Calculated properties

a shorted capacitor of wurtzite Al0.67Sc0.33N (0001) between W(110) electrodes (8 cation planes thick, ordered alloy with zigzag chains of the rarer cation, bcc W strained to fit the film, abrupt single-domain model, with 1/3 N removed for each outermost cation at its top interface, polarized away from the top interface, at the interface that the polarization points toward) was studied in r2SCAN+rVV10 (remark: not checked against measurements), where its areal density of contacts from the film's Sc to the electrode's W equals 16.9 per nm², its shortest length of contacts from the film's Sc to the electrode's W equals 2.80 Å and its mean length of contacts from the film's Sc to the electrode's W equals 3.48 Å.